Computed values

We ran RPBE on rescaled rev-vdW-DF2 geometries on the I_Ru defect 2.1 Å beneath the Al/Ru-terminated (110) surface of RuAl (remark: the same calculation in rev-vdW-DF2 missed its lab check on pure metals) and found that its incorporation energy of I in place of Ru (I supplied by gaseous HI minus ½ H₂, displaced atom going to crystalline Ru) is 3.72 eV and its E_segr from a like site at 4.2 Å depth to this site (negative if exothermic) is -0.62 eV. When F in place of one Co atom 1.9 Å below the ferromagnetic Co(0001) surface is calculated with rev-vdW-DF2 (remark: this method missed its lab check on pure metals), the energy to replace cobalt with fluorine, using ferromagnetic solid cobalt and gas-phase HF minus ½ H₂ as reservoirs is 3.28 eV and the E_segr from a like site at 4.0 Å depth to this site (negative if exothermic) is 0.04 eV. We ran rev-vdW-DF2 on one Hf dopant at a first-layer Rh lattice site of the Rh(110) slab (remark: this method missed its lab check on pure metals) and found that its substitution energy of Hf for Rh relative to bulk Hf and bulk Rh is -2.79 eV and its E_segr from a like site at 5.2 Å depth to this site (negative if exothermic) is -0.29 eV. When Pt in place of one Ir atom 0.8 Å below the Si-terminated IrSi(011) surface (axes b < a < c) is calculated with BEEF-vdW on rescaled rev-vdW-DF2 geometries (remark: the same calculation in rev-vdW-DF2 missed its lab check on pure metals), the substitution energy of Pt for Ir relative to bulk Pt and bulk Ir is -0.41 eV and the E_segr from a like site at 3.5 Å depth to this site (negative if exothermic) is -0.25 eV. When one Mo atom filling a single Cu vacancy 1.0 Å beneath the Al-terminated (001) facet of CuAl₂ (θ) is calculated with BEEF-vdW on rescaled rev-vdW-DF2 geometries (remark: the same calculation in rev-vdW-DF2 missed its lab check on pure metals), the substitution energy of Mo for Cu relative to bulk Mo and bulk Cu is 0.67 eV and the E_segr from a like site at 3.5 Å depth to this site (negative if exothermic) is -0.54 eV. We ran BEEF-vdW on rescaled rev-vdW-DF2 geometries on Cl in place of one Si atom in the top plane of the Si-terminated hexagonal MoSi2(10-11) surface (chlorine relaxes away from the ideal site) (remark: the same calculation in rev-vdW-DF2 missed its lab check on pure metals; metastable, as the impurity lies lower away from the site) and found that its incorporation energy of Cl in place of Si (Cl supplied by gaseous HCl minus ½ H₂, displaced atom going to crystalline Si) is -0.20 eV and its E_segr from a like site at 4.5 Å depth to this site (negative if exothermic) is -4.74 eV. When Ru in place of one Al atom in the top plane of the Al-terminated γ-TiAl(110) surface (indices of the four-atom cell) is calculated with BEEF-vdW on rescaled rev-vdW-DF2 geometries (remark: the same calculation in rev-vdW-DF2 missed its lab check on pure metals), the substitution energy of Ru for Al relative to bulk Ru and bulk Al is 0.17 eV and the E_segr from a like site at 5.5 Å depth to this site (negative if exothermic) is 0.35 eV. When Sb in place of one Ta atom 4.0 Å below the Al-terminated Al3Ta(110) surface (Sb relaxes off the site) is calculated with RPBE on rescaled rev-vdW-DF2 geometries (remark: the same calculation in rev-vdW-DF2 missed its lab check on pure metals), the substitutional incorporation energy (Sb source: gaseous SbH₃ minus 3/2 H₂, Ta sink: crystalline Ta) is 1.92 eV. When the TaSi₂(101̄2) slab with one Mo atom substituted at the Ta site 0.8 Å below its Si-terminated surface is calculated with r²SCAN+rVV10 on rescaled rev-vdW-DF2 geometries (remark: the same calculation in rev-vdW-DF2 missed its lab check on pure metals), the substitution energy of Mo for Ta relative to bulk Mo and bulk Ta is -0.05 eV and the E_segr from a like site at 4.2 Å depth to this site (negative if exothermic) is -0.25 eV. When W in place of one Sc atom 4.8 Å below the Sc-terminated ScSi(010) surface (axes c < a < b) is calculated with BEEF-vdW on rescaled rev-vdW-DF2 geometries (remark: the same calculation in rev-vdW-DF2 missed its lab check on pure metals; run without spin, though it may be magnetic), the substitution energy of W for Sc relative to bulk W and bulk Sc is 1.90 eV. We ran RPBE on rescaled rev-vdW-DF2 geometries on substitutional Pt at the Si site 2.6 Å below the Si-terminated (011) surface of MnP-type RhSi (indexed with b < a < c) (remark: the same calculation in rev-vdW-DF2 missed its lab check on pure metals) and found that its substitution energy of Pt for Si relative to bulk Pt and bulk Si is 2.74 eV and its E_segr from a like site at 4.2 Å depth to this site (negative if exothermic) is -0.16 eV. We ran BEEF-vdW on rescaled rev-vdW-DF2 geometries on a substitutional Sb atom in the topmost atomic layer of the stepped Ir(211) surface (remark: the same calculation in rev-vdW-DF2 missed its lab check on pure metals) and found that its substitutional incorporation energy (Sb source: gaseous SbH₃ minus 3/2 H₂, Ir sink: crystalline Ir) is -3.58 eV and its E_segr from a like site at 4.6 Å depth to this site (negative if exothermic) is -3.51 eV.